Crystal	Space group	System	Functional	Result
TaAs	Immm	-	MS2	DOS within ~0.2 eV of EF 0.535 states/eV per atom; Fermi-surface average of vF 4.956 10⁵ m/s
hexagonal ZrTaAlC	P-6m2	-	LAK	DOS within ~0.2 eV of EF 0.361 states/eV per atom
trigonal LaYCu2Ga2	P-3m1	lattice parameters set to LaYCu2Si2 values	vdW-DF2	DOS within ~0.2 eV of EF 0.932 states/eV per atom
MnCo2Al	Fm-3m	+1.6% biaxial strain in the (001) plane	r²SCAN	DOS within ~0.2 eV of EF 0.623 states/eV per atom; Fermi-surface average of vF 1.851 10⁵ m/s; DOS spin polarization near EF 20.62 %; max. atomic spin moment ms 2.954 μ_B; total energy per atom referenced to zero strain 4.955 meV per atom; average in-plane stress (tensile positive) 4.373 GPa